Simulation summary

DFT (LDA) predicts that AlInSb2 (space group P-4m2) has a ΔH_mix relative to AlSb (F-43m) and InSb (F-43m) of 6.137 meV/atom.